{"formula": "CoCd4Po5", "sg": "#82", "xc": "r2SCAN+rVV10", "E_coh per atom [eV atom⁻¹]": 2.42, "mass per unit volume [g/cm³]": 7.22, "formation energy per atom including spin-orbit coupling [eV atom⁻¹]": -0.081}